Calculated properties

Formula, Symmetry, Method, Result
Ag₃SF, "P1, triclinic", r²SCAN+rVV10, volume per atom 16.5 Å³ per atom
Cs₁₈Br₁₉, "P1̄, triclinic", r²SCAN+rVV10, shear modulus G 10 GPa; E 25 GPa
CoCu₁₂, "Im3̄, cubic", GGA-PBEsol, ρ 9.03 g cm⁻³; energy above the convex hull of competing phases 151 meV per atom; electronic density of states at the Fermi level N(E_F) 0.48 per eV per atom
Ca₃MgTe₄O₁₆, "P2, monoclinic", r²SCAN, volume per atom 13.2 Å³ per atom